Simulation summary

## Sc3SnN2 (space group P63/mmc), P substituting for N, 1 in 12
HSE06 results
electronic density of states near the Fermi level (within about 0.4 eV): 0.197 states/eV per atom

## Zr5Pb3Sb (space group P6_3/mcm)
HSE06 results
electronic density of states near the Fermi level (within about 0.4 eV): 0.371 states/eV per atom

## Y3Ni8Ag (space group Cm), neutral Ni vacancy (site 3 of 4), 36-atom cell
BEEF-vdW results
electronic density of states near the Fermi level (within about 0.4 eV): 0.841 states/eV per atom

## Ag11AuAlSn3 (space group P4/mmm)
r2SCAN results
remark: doubtful
electronic density of states near the Fermi level (within about 0.4 eV): 0.265 states/eV per atom

## NiAs-type ScTe (space group P6_3/mmc), Mg_Sc defect, Mg doping level: 12.5%
OFR2 results
electronic density of states near the Fermi level (within about 0.4 eV): 0.711 states/eV per atom

## Ag4Al3 (space group R3m), neutral Ag-on-Al antisite (site 2 of 3), 28-atom cell
PBEsol results
electronic density of states near the Fermi level (within about 0.4 eV): 0.289 states/eV per atom

## osbornite (TiN), Sc_Ti defect, Sc doping level: 3.7%
LDA (VWN) results
electronic density of states near the Fermi level (within about 0.4 eV): 0.406 states/eV per atom

## Ba3Zr2O6 (space group I4/mmm)
r2SCAN results
remark: doubtful: the average over energy may be far from the value at the Fermi level itself, and can even change the other way
electronic density of states near the Fermi level (within about 0.4 eV): 0.183 states/eV per atom

## ScCu9Al2 (space group C2/m), O_i^{×} defect, 36-atom supercell
r2SCAN+D3(BJ)-ATM results
electronic density of states near the Fermi level (within about 0.4 eV): 0.373 states/eV per atom

## BaPd6Sb4 (space group P-6m2), Bi substituting for Sb (9-fold site), 1 in 12
HSE06 results
electronic density of states near the Fermi level (within about 0.4 eV): 0.369 states/eV per atom

## Sr2PdCuAs2 (space group P-6m2), Ba_Sr defect, 1 in every 8 substituted
OFR2 results
remark: doubtful
electronic density of states near the Fermi level (within about 0.4 eV): 0.283 states/eV per atom

## Hf3V3Nb2Co4 (space group I4/mmm)
HSE06 results
electronic density of states near the Fermi level (within about 0.4 eV): 0.568 states/eV per atom
DOS spin polarization near EF: 1.84 %
largest on-site spin moment: 1.619 μ_B